Computed values

- PdAu in P4/nmm, No. 129: LDA (remark: doubtful) D(E) averaged from about 0.2 eV below to about 0.2 eV above E_F 0.846 states/eV per atom
- Mg4TeSe3 in P-43m, As substituting for Se, 1 in 12: PBEsol unit-cell parameter a 6.065 Å, mean dopant–neighbour distance over the 4 closest atoms 2.612 Å, relative change in volume per atom 0.184 %
- LiBaGaP2 in I-4m2: MACE-MPA-0 (machine-learned potential) C44 16.32 GPa, ν (Hill average) 0.285, aggregate compressional wave velocity V_P 4.245 km s⁻¹, transverse sound velocity v_t of the polycrystalline aggregate 2.328 km s⁻¹, elastic-constant Debye temperature T_D 276.0 K
- Sn₂NBr in Pmn2₁, No. 31: revPBE+D3(BJ) effective mass of electrons 0.25 mₑ
- In₂AlAs₃ (010) in Imm2, No. 44, 18.9 Å film: PBEsol EA 4.23 eV
- TiMo3CN in Imm2, (100) surface, 4.3 Å film: LDA (remark: doubtful: it includes the strain energy of another functional's geometry) E_surf 2.59 J/m2
- titanium disilicide, (001)-cut slab, about 8 Å thick, with Hf for the outermost Ti: PBE D(E) averaged from about 0.2 eV below to about 0.2 eV above E_F 0.542 states/eV per atom
- 2H-WSSe: PBE+D3(BJ) harmonic mean of the directional hole effective masses 0.712 mₑ